Calculated properties

We ran PBEsol on Cs2TaCl6 [Fm-3m] and found that its density of electronic states g(E) within roughly 0.2 eV on either side of the Fermi level is 0.909 states/eV per atom. When Mg$_{2}$Bi [#191] is calculated with r2SCAN (remark: doubtful), the density of electronic states g(E) within roughly 0.2 eV on either side of the Fermi level is 0.493 states/eV per atom. We ran PBE on Mn4N [P-43m] (remark: doubtful) and found that its density of electronic states g(E) within roughly 0.2 eV on either side of the Fermi level is 1.298 states/eV per atom. We ran r2SCAN on TiMoN$_{2}$ [#194] (ε$_{biax}$ = +2% in the (0001) plane) and found that its density of electronic states g(E) within roughly 0.2 eV on either side of the Fermi level is 0.616 states/eV per atom. When Ti$_{6}$GaBSb [#174] (+1% [0001] uniaxial strain) is calculated with WC, the density of electronic states g(E) within roughly 0.2 eV on either side of the Fermi level is 0.697 states/eV per atom. We ran PBE on NbP (niobium phosphide) [#187] and found that its density of electronic states g(E) within roughly 0.2 eV on either side of the Fermi level is 0.262 states/eV per atom and its mean carrier speed at the Fermi energy is 3.096 10⁵ m/s. When CaIn$_{2}$Si$_{2}$ [#99] is calculated with PBE (remark: doubtful), the density of electronic states g(E) within roughly 0.2 eV on either side of the Fermi level is 0.137 states/eV per atom. When TiNbCoAl$_{5}$ [#123] is calculated with RPBE, the density of electronic states g(E) within roughly 0.2 eV on either side of the Fermi level is 0.679 states/eV per atom. We ran PBEsol on Co$_{2}$ZrSi$_{6}$ [#164] (ε$_{biax}$ = -1% in the (11$\bar{2}$0) plane) and found that its density of electronic states g(E) within roughly 0.2 eV on either side of the Fermi level is 0.316 states/eV per atom, its strain-induced change in total energy is 2.551 meV/atom and its avg. in-plane stress (+ = tension) is -2.797 GPa. When PtAgCuAl [#47] (at 9 GPa) is calculated with PBE, the density of electronic states g(E) within roughly 0.2 eV on either side of the Fermi level is 0.357 states/eV per atom and the mean carrier speed at the Fermi energy is 7.180 10⁵ m/s. When HAsTe$_{3}$ [#148] (at 2 GPa) is calculated with LDA, the density of electronic states g(E) within roughly 0.2 eV on either side of the Fermi level is 0.446 states/eV per atom. We ran RPBE on GeSiC [#44] and found that its density of electronic states g(E) within roughly 0.2 eV on either side of the Fermi level is 0.078 states/eV per atom. We ran LDA (VWN) on VHfCN [#123] and found that its density of electronic states g(E) within roughly 0.2 eV on either side of the Fermi level is 0.610 states/eV per atom and its mean carrier speed at the Fermi energy is 4.466 10⁵ m/s. We ran PBEsol on PtIn2 [Fm-3m] (at 2 GPa) and found that its density of electronic states g(E) within roughly 0.2 eV on either side of the Fermi level is 0.373 states/eV per atom and its mean carrier speed at the Fermi energy is 11.53 10⁵ m/s. When TaTiCo$_{6}$ [#187] is calculated with WC, the density of electronic states g(E) within roughly 0.2 eV on either side of the Fermi level is 1.155 states/eV per atom. When Zr$_{3}$Mo$_{3}$GaSn [#146] (+0.75% [1$\bar{1}$00] uniaxial strain) is calculated with LDA, the density of electronic states g(E) within roughly 0.2 eV on either side of the Fermi level is 1.081 states/eV per atom, the strain-induced change in total energy is -0.064 meV/atom and the tension-positive uniaxial stress is 0.772 GPa.